crystal	case	functional	remark	result
C on Ga's site with added H near the interface of Si3N4 on the polar faces of GaN	d = 0.5 Å into GaN, interface 1: Ga-polar GaN(0001)/Si3N4	r2SCAN	one site in one model; includes a wider rearrangement of the stack; the same calculation in HSE06 missed its lab check	trap energy ET − EV for the +2/0 transition, with respect to the GaN valence band 1.65 eV
an N vacancy with added 2 H near the interface of Al2SiO5 on GaN(0001)	1.5 Å into the GaN from interface 1, the Ga face, (0001), of GaN against Al2SiO5	HISS	one site in one model; a metastable level in HSE06; the defect moves or rebonds away from this site; includes a wider rearrangement of the stack; the same calculation in HSE06 missed its lab check	trap energy ET − EV for the +3/+2 transition, with respect to the GaN valence band 3.13 eV